First-principles data

Compound	Symmetry	System	Theory	Computed energy band gap [eV]
Mg<sub>2</sub>Sc<sub>2</sub>Li	#139	at the lattice parameters of Mg<sub>2</sub>Sc<sub>2</sub>Cu	DFT (LDA)	0.0